First-principles data

With r²SCAN+U, we obtain for hexagonal MnScO3 a D_calc of 4.47 g/cc. Experiment gives it a density of 4350 kg/m³.
With r2SCAN meta-GGA, we obtain for BaCu3NbO5 (space group Pc, no. 7) a D_calc of 5.66 g/cc, a decomposition energy ΔEd (compound minus competing phases) of 43 meV per atom and a cohesive energy (E_coh) of 5.38 eV per atom.
With r2SCAN meta-GGA, we obtain for FeCoPd4Be6 (space group P4/mmm, no. 123) a D_calc of 7.90 g/cc, a decomposition energy ΔEd (compound minus competing phases) of 60 meV per atom, a cohesive energy (E_coh) of 4.46 eV per atom and a density of states at the Fermi energy of 0.24 per eV per atom.
Calculations on TaNF2 (space group P4/nmm, no. 129) with r²SCAN+rVV10 yield a D_calc of 8.43 g/cc, a decomposition energy ΔEd (compound minus competing phases) of 204 meV per atom and a cohesive energy (E_coh) of 6.14 eV per atom.
Calculations on Cu2NiIn (space group Cmcm, no. 63) with r2SCAN meta-GGA yield a D_calc of 9.36 g/cc, a decomposition energy ΔEd (compound minus competing phases) of 70 meV per atom, a cohesive energy (E_coh) of 3.75 eV per atom and a density of states at the Fermi energy of 0.40 per eV per atom.
With r2SCAN meta-GGA, we obtain for Al10Ge2O19 (space group Cmc21, no. 36) a D_calc of 3.44 g/cc, a decomposition energy ΔEd (compound minus competing phases) of 67 meV per atom and a cohesive energy (E_coh) of 6.11 eV per atom.
With r2SCAN meta-GGA, we obtain for ZrO2 (space group Pbcn) a D_calc of 5.48 g/cc and a cohesive energy (E_coh) of 7.49 eV per atom. Measurements on ZrO2 (P21/c) find a cohesive energy of 7.59 eV per atom (atomization enthalpy at 298 K, from measured heats, thermochemical cycle). Measurements on ZrO2 (phase not stated) find a density of 5.8 g/cm³ (engineering ceramic).
Calculations on HfTaBC (space group Cmcm) with r2SCAN meta-GGA yield a D_calc of 13.25 g/cc, a decomposition energy ΔEd (compound minus competing phases) of 68 meV per atom, a cohesive energy (E_coh) of 7.95 eV per atom and a density of states at the Fermi energy of 0.18 per eV per atom.
Calculations on LaMnHfO5 (space group P21/c, no. 14) with r²SCAN+U yield a D_calc of 7.65 g/cc.
Calculations on Mg3MnScN4 (space group I-4m2, no. 119) with r2SCAN meta-GGA yield a D_calc of 2.96 g/cc, a decomposition energy ΔEd (compound minus competing phases) of 272 meV per atom and a cohesive energy (E_coh) of 4.39 eV per atom.
Calculations on Nb12CrGa5C6 (space group P-62m) with r2SCAN meta-GGA yield a D_calc of 7.55 g/cc, a decomposition energy ΔEd (compound minus competing phases) of 67 meV per atom, a cohesive energy (E_coh) of 6.37 eV per atom and a density of states at the Fermi energy of 0.47 per eV per atom.
Calculations on Cr2Mn2Fe2Si5 (space group Ibam, no. 72) with DFT (PBEsol) yield a D_calc of 6.30 g/cc and a density of states at the Fermi energy of 0.80 per eV per atom.
With r²SCAN+rVV10, we obtain for ScIrSbTe5 (space group P1) a D_calc of 7.31 g/cc, a decomposition energy ΔEd (compound minus competing phases) of 70 meV per atom, a cohesive energy (E_coh) of 3.95 eV per atom and a density of states at the Fermi energy of 0.13 per eV per atom.
Calculations on ScMoSbO6 (space group P21) with r²SCAN+rVV10 yield a D_calc of 5.88 g/cc, a decomposition energy ΔEd (compound minus competing phases) of 25 meV per atom, a cohesive energy (E_coh) of 5.79 eV per atom and a density of states at the Fermi energy of 0.07 per eV per atom.
Calculations on Ca3Ru (space group P-3m1, no. 164) with r2SCAN meta-GGA yield a D_calc of 2.57 g/cc, a decomposition energy ΔEd (compound minus competing phases) of 36 meV per atom, a cohesive energy (E_coh) of 3.10 eV per atom and a density of states at the Fermi energy of 0.94 per eV per atom.
Calculations on Ca2Pd2O5 (space group Pnma, no. 62) with r2SCAN meta-GGA yield a D_calc of 5.36 g/cc, a decomposition energy ΔEd (compound minus competing phases) of 78 meV per atom and a cohesive energy (E_coh) of 4.70 eV per atom.